{"formula": "La₄Sb₃O₄", "sg": "#5", "case": "neutral V_La center (site 2 of 3), 33-atom cell, from the pure elements", "xc": "MACE-MPA-0 (machine-learned potential)", "E_f [eV]": 5.54}